In2S3SeZn (Cm)
functional: HSE
m_h* (harmonic average over directions): 0.469 m_e
enthalpy of mixing ΔH_mix from the P-42m end members ZnIn2Se4 and ZnIn2S4: 2.967 meV atom⁻¹

tin(II) oxide (SnO) (Pca21), sheet, 2-layer-thick film
functional: r2SCAN+rVV10
m_h* (harmonic average over directions): 2.251 m_e